Computed values

1. the reaction CH3OH* → CH3O* + H* on Mo(110): harmonic transition-state theory on RPBE//rev-vdW-DF2 log10 of the forward rate constant in s⁻¹ (200 °C) 9.8, log10 of the forward rate constant in s⁻¹ (300 °C) 10.3, log10 of the forward rate constant in s⁻¹ (400 °C) 10.6, log10 of the backward rate constant in s⁻¹ (300 °C, per site at unit coverages) -1.0, log10 of the reaction probability per collision from the gas (300 °C) -3.7